Calculations on monoclinic InAl4GaN6 [Cm] with LDA yield a mixing energy relative to InGa5N6 and InAl5N6 in the P31m structure of -3.158 meV atom⁻¹.